Simulation summary

formula & space group & case & functional & remark & result \\
\hline
Co4Al4GaGe & P-3m1 & (1,1) superlattice & DFT-r2SCAN & - & volume 13.3 Å³/atom \\
ordered Ba0.5Sr0.5O2 & P-1 & (2,2) superlattice & GW (G₀W₀@r2SCAN) & doubtful: the cells may differ in a second way, such as a distortion that only some of them made, so their differences needn't come from the stated change & calculated band gap 4.61 eV \\
HfTe2 & P6_3mc & - & optB86b-vdW & doubtful: it includes the strain energy of another functional's geometry & formation energy -0.81 eV/atom \\
Sr2MgZnN & P4/mmm & - & PET-MAD-S 1.6 (machine-learned potential) & - & shear modulus (Hill average) 29.91 GPa; Young's modulus (Hill average) 73.58 GPa; elastic constant C11 84.63 GPa; elastic constant C12 13.84 GPa; elastic constant C13 26.44 GPa; elastic constant C33 113.8 GPa \\